## AlGaN2(0001)–Pt3Zn interface
r²SCAN results
areal energy density of the interface: 0.93 J/m2

## TiP2S6(100) (Fdd2)/Si(100) (Fd-3m) interface
r2SCAN+rVV10 with HSE06 band edges results
valence-band offset (TiP2S6 minus Si): -1.39 eV
conduction-band offset (TiP2S6 minus Si): -0.18 eV

## Al2O3(01-12) (R-3c) grown on TaN(100) (Fm-3m)
r2SCAN+rVV10 results
remark: an idealized interface; this method failed its lab check
frozen-ion A/C of the interface: 0.0 m²/F
added EOT (electronic response only): 0.0 angstrom

## GaAs(110)–ScPd3 interface
r2SCAN with HSE06 band edges results
remark: this method failed its lab check
n-type barrier height: 0.82 eV
p-type barrier height: 0.41 eV